We ran r2SCANh on orthorhombic Ca3 O7 Sn2 [Cmc2₁] and found that its total magnetic moment per atom is 0.00 Bohr magnetons per atom.